DFT results

Q: What does r²SCAN give for a neutral Ga monovacancy (V_Ga) in SrCo₂Ga₂ (#139) (25-atom simulation cell)?
A: The mean outward NN displacement Δr around the defect is -0.446 Å and the maximum change in position of a host atom is 0.466 Å.

Task: estimate the r²SCAN result for a neutral Mg monovacancy (V_Mg) (site 2 of 4) in Mg₉In₂Sn (#123) (24-atom simulation cell).
Answer: mean outward NN displacement Δr around the defect -0.036 Å and maximum change in position of a host atom 0.103 Å

Task: estimate the r²SCAN result for a neutral Pb vacancy (site 1 of 3) in Pb5S4Te (Immm) (30-atom cell).
Answer: mean outward NN displacement Δr around the defect 0.042 Å and maximum change in position of a host atom 0.232 Å

Task: estimate the r²SCAN result for a neutral Pt monovacancy (V_Pt) (site 3 of 3) in Co₃Pt₅ (#65) (32-atom simulation cell).
Answer: mean outward NN displacement Δr around the defect -0.048 Å and maximum change in position of a host atom 0.068 Å

Q: What does r²SCAN give for a neutral vanadium monovacancy (v_V) (site 1 of 4) in V₁₅Rh (#221) (32-atom simulation cell)?
A: The mean outward NN displacement Δr around the defect is -0.188 Å and the maximum change in position of a host atom is 0.188 Å.

Task: estimate the r²SCAN result for a neutral Pt antisite on the Si site (Pt_Si) (next to 2 Pt and 1 Si) in La₃Pt₂Si₄ (#12) (27-atom simulation cell).
Answer: mean outward NN displacement Δr around the defect 0.162 Å and maximum change in position of a host atom 0.169 Å

Task: estimate the r²SCAN result for a neutral F monovacancy (V_F) (3-fold site) in BaSr₂ZnF₈ (#10) (36-atom simulation cell).
Answer: mean outward NN displacement Δr around the defect 0.048 Å and maximum change in position of a host atom 0.517 Å

Task: estimate the r²SCAN result for a neutral Mg monovacancy (V_Mg) in MgHgS₂ (#26) (32-atom simulation cell).
Answer: mean outward NN displacement Δr around the defect -0.075 Å and maximum change in position of a host atom 0.122 Å

Task: estimate the r²SCAN result for a neutral Zr antisite on the Nb site (Zr_Nb) (site 2 of 2) in ZrNb₂N₃ (#155) (48-atom simulation cell).
Answer: mean outward NN displacement Δr around the defect 0.024 Å and maximum change in position of a host atom 0.034 Å

Task: estimate the r²SCAN+D3(BJ) result for a neutral S monovacancy (v_S) (site 2 of 4) in W₃VS₄Se₄ (#156) (36-atom simulation cell).
Answer: mean outward NN displacement Δr around the defect 0.438 Å and maximum change in position of a host atom 1.699 Å

Q: What does r²SCAN give for a neutral S antisite on the Si site (S_Si) in Li₂RaSiS₄ (#121) (32-atom simulation cell)?
A: The mean outward NN displacement Δr around the defect is 0.146 Å and the maximum change in position of a host atom is 0.152 Å.

Q: What does r²SCAN give for a neutral Mg antisite on the Rh site (Mg_Rh) in Mg₄RhNi (#123) (24-atom simulation cell)?
A: The mean outward NN displacement Δr around the defect is 0.150 Å and the maximum change in position of a host atom is 0.153 Å.

Q: What does r²SCAN give for a neutral Pt vacancy (site 1 of 3) in Pt5PdGe2Si (Cm) (27-atom cell)?
A: The mean outward NN displacement Δr around the defect is 0.000 Å and the maximum change in position of a host atom is 0.199 Å.

Q: What does PBEsol give for a neutral Pt monovacancy (V_Pt) (site 1 of 5) in Pt₉NiSi₅ (#119) (30-atom simulation cell)?
A: The mean outward NN displacement Δr around the defect is -0.032 Å and the maximum change in position of a host atom is 0.064 Å.

Q: What does PBEsol give for a neutral Ta monovacancy (V_Ta) (next to 12 Fe, 1 Mg and 3 Ta) in MgTa₃Fe₈ (#156) (36-atom simulation cell)?
A: The mean outward NN displacement Δr around the defect is -0.035 Å and the maximum change in position of a host atom is 0.221 Å.

Q: What does r²SCAN give for a neutral Te monovacancy (V_Te) (8-fold site) in Sc₇As₂Te₂ (#44) (33-atom simulation cell)?
A: The mean outward NN displacement Δr around the defect is -0.025 Å and the maximum change in position of a host atom is 0.158 Å.

Q: What does r²SCAN give for a neutral Zn monovacancy (V_Zn) in Cs₂K₂ZnSb₂ (#166) (28-atom simulation cell)?
A: The mean outward NN displacement Δr around the defect is -0.963 Å and the maximum change in position of a host atom is 0.963 Å.

Task: estimate the r²SCAN+D3(BJ) result for a neutral Ga-on-In antisite (next to 1 In, 1 S and 2 Se) in In3GaSe2S2 (Pm) (32-atom cell).
Answer: mean outward NN displacement Δr around the defect -0.147 Å and maximum change in position of a host atom 0.170 Å

Q: What does HSE06 give for a neutral Sr monovacancy (V_Sr) (site 2 of 3) in Sr₄Bi₂O (#11) (28-atom simulation cell)?
A: The mean outward NN displacement Δr around the defect is 0.121 Å and the maximum change in position of a host atom is 0.819 Å.

Task: estimate the r²SCAN result for a neutral In vacancy (site 3 of 4) in In4Ga3P2As5 (R3m) (42-atom cell).
Answer: mean outward NN displacement Δr around the defect -0.380 Å and maximum change in position of a host atom 0.386 Å

Task: estimate the r²SCAN result for a neutral As vacancy (site 2 of 7) in In4GaAl2As7 (Cm) (42-atom cell).
Answer: mean outward NN displacement Δr around the defect -0.193 Å and maximum change in position of a host atom 0.519 Å

Task: estimate the r²SCAN result for a neutral Sn monovacancy (V_Sn) in Hf₂SnSb₃ (#115) (24-atom simulation cell).
Answer: mean outward NN displacement Δr around the defect -0.070 Å and maximum change in position of a host atom 0.198 Å

Task: estimate the r²SCAN result for a neutral Ca monovacancy (V_Ca) in CaCuF₆ (#148) (32-atom simulation cell).
Answer: mean outward NN displacement Δr around the defect 0.079 Å and maximum change in position of a host atom 0.135 Å

Task: estimate the r²SCAN result for a neutral Au monovacancy (V_Au) in AuCu (#51) (32-atom simulation cell).
Answer: mean outward NN displacement Δr around the defect -0.060 Å and maximum change in position of a host atom 0.090 Å

Task: estimate the HSE06 result for a neutral Se monovacancy (V_Se) (site 3 of 3) in Zn₄SSe₃ (#156) (32-atom simulation cell).
Answer: mean outward NN displacement Δr around the defect -0.160 Å and maximum change in position of a host atom 0.773 Å

Task: estimate the r²SCAN result for a neutral Sc antisite on the Ba site (Sc_Ba) in BaScP (#129) (24-atom simulation cell).
Answer: mean outward NN displacement Δr around the defect -0.135 Å and maximum change in position of a host atom 0.159 Å

Q: What does r²SCAN give for a neutral Se vacancy in Ti3PtSe6 (R-3) (30-atom cell)?
A: The mean outward NN displacement Δr around the defect is 0.170 Å and the maximum change in position of a host atom is 0.435 Å.

Task: estimate the r²SCAN result for a neutral Y vacancy (12-fold site) in Y6RuSb2 (P-62m) (27-atom cell).
Answer: mean outward NN displacement Δr around the defect -0.056 Å and maximum change in position of a host atom 0.421 Å

Task: estimate the r²SCAN result for a neutral Rh vacancy in RhAu2Bi4 (C2/m) (28-atom cell).
Answer: mean outward NN displacement Δr around the defect 0.021 Å and maximum change in position of a host atom 0.521 Å

Task: estimate the PBEsol result for a neutral Fe antisite on the Ga site (Fe_Ga) in Fe₂NiGa (#123) (32-atom simulation cell).
Answer: mean outward NN displacement Δr around the defect -0.015 Å and maximum change in position of a host atom 0.020 Å

Task: estimate the r²SCAN result for a neutral Ba monovacancy (V_Ba) (site 2 of 3) in Ba₇Bi₃O₂ (#139) (24-atom simulation cell).
Answer: mean outward NN displacement Δr around the defect 0.249 Å and maximum change in position of a host atom 0.295 Å

Q: What does r²SCAN give for a neutral Ti antisite on the Au site (Ti_Au) in Ti₃AuC (#63) (30-atom simulation cell)?
A: The mean outward NN displacement Δr around the defect is 0.000 Å and the maximum change in position of a host atom is 0.063 Å.